First-principles data

We ran HSE06 ΔSCF on r2SCAN geometries on a N_Si center in c-Si (charge -1, atom: Si with 1 N at 1.83 Å and 3 Si at 2.35 to 2.43 Å, 1.8 Å from the defect) (remark: such values missed their lab check; one k-point can split like atoms by about 0.3 eV; the frozen core may make Si's shifts 10 to 20% too large) and found that its EB(Si 2p) − EB(Si 2p, perfect crystal) is 0.67 eV.
When a Si atom (bonded to 4 O at 1.60 to 1.62 Å; 4.0 Å from the defect's centre; 2.4 Å into the amorphous SiO2 from the interface) at interstitial H (charge -1; 0.6 Å into the amorphous SiO2 from the interface) in a stack of SiO2 film on the Si(111) substrate is calculated with PBEsol ΔSCF on HSE06 geometries (remark: atoms' shifts narrowly missed their lab check; one small model of the interface; a lower structure may be missing; the frozen core made Si's shifts 12% too large in test molecules; includes this model's interface dipole), the Si 2p CLS vs. the average BE inside defect-free Si is 2.78 eV, the initial-state Si 2p CLS vs. the mean line of the defect-free Si interior is 0.78 eV and the contribution of final-state effects to ΔEB(Si 2p), measured from the mean EB inside the Si without the defect is 2.00 eV.